Simulation summary

At the r2SCANh level, BiCuOS (space group P4/nmm) shows a calculated min. direct gap of 1.49 eV, a D_calc of 8.34 g/cm^3 and a decomposition energy (negative if stable) of -38 meV per atom. In the lab, it shows a band gap of 1.07 eV (approximate).

According to PBE, Hf3 O13 Y2 Zr2 (space group P1) has a magnetic moment of 0.00 μB/atom.

At the HSE06 level, Al1 Mg1 N3 Si1 (space group Cc) shows a calculated min. direct gap of 5.83 eV, a D_calc of 3.20 g/cm^3 and a decomposition energy (negative if stable) of 1 meV per atom.

According to r2SCAN, Pt2SnSi2 (space group P63/mmc) has an enthalpy of formation of -0.57 eV per atom.

According to r2SCAN, pyrite FeS2 (space group Pa-3) has a D_calc of 5.05 g/cm^3, a decomposition energy (negative if stable) of 11 meV per atom and a cohesive energy per atom of 4.03 eV per atom. In the lab, it shows a density of 4.9 g/cm³ (pyrite) and a cohesive energy of 3.92 eV per atom (pyrite).

According to r2SCAN, Na4 Ni3 O8 Te1 (space group R-3m) (remark: the magnetic order is undecided) has a magnetic moment of 0.00 μB/atom.

At the r2SCAN+D4 level, F2 Hg3 Se2 (space group I213) shows a volume of 21.0 Å³ per atom.

According to PBE, Sm3 Zn11 (space group Immm) (remark: 4f moments left out) has a magnetic moment of 0.00 μB/atom.

According to HSE06, Cs2PtN2 (space group Immm) has a calculated electronic band gap of 1.54 eV.

According to r2SCAN+U, HgMnO3 (space group R-3c) has a largest local moment of 2.81 μB, a Js of 0.65 T and an energy by which FM order is favored over the best competing order of 8 meV per magnetic atom.

At the r2SCAN level, Fe1 Mo1 P2 (space group P63/mmc) shows a volume of 13.4 Å³ per atom.

At the r2SCAN+U level, Ni3 O4 (space group I4/mmm) shows a volume of 9.5 Å³ per atom.